DFT results

With LDA on r2SCAN+rVV10 geometries, we obtain for a free-standing (-111) film of 6 cation layers cut from monoclinic (P21/c) ZrO2 (bare, doped with 2 Sm for Zr and 1 O vacancy per 44 Å² cell, dopants in the outermost cation layer) (remark: the same calculation in r2SCAN+rVV10 missed its lab check) an energy of segregation from the centre of the film (negative if favourable) of -1.114 eV per Sm.